r²SCAN gives C on Ga's site at the As core of the Lomer edge dislocation in GaAs (F-43m) (Burgers vector 1/2⟨110⟩, line along ⟨110⟩, glide plane (001), core structure: 5/7 ring, one defect per 16.0 Å of line) (remark: the crystal between the cell's cores is strongly sheared) a distance between carbon and its closest atom in the bulk, charge +1 of 2.11 Å and a q_Löwdin(C), bulk, defect charge +1 of -0.46 e.